Computed values

| Crystal | Symmetry | Theory | Remark | Energy of mixing ΔE_mix (reference states: CaF2 and MgF2, both in space group Fm-3m) [meV/atom] |
|---|---|---|---|---|
| Ca3MgF8 | Pm-3m | DFT (r2SCAN) | doubtful: the cell and its end members may not have kept one structure | 36.25 |
| CaMgF4 | P4/mmm | rSCAN | doubtful: it includes the strain energy of another functional's geometry | 47.23 |